Calculated properties

## tetragonal silver(II) sulfate (#82)
GGA-PBEsol results
density of states within about 0.2 eV of the Fermi level: 0.618 states/eV per atom